Computed values

osmium silicide (OsSi) [Pm-3m], freestanding (100) thin film (t = 1.91 nm), 13 atomic planes, both outermost planes Si, [010] transport at 300 K, from projections onto atom-centered spheres by DFT-r2SCAN (remark: magnetic here, unlike the bulk, perhaps spuriously; functionals differ widely on its moments; another spin state competes) -> G_layer/G_total (ballistic, layer 7 from the top, Si) 2.2 %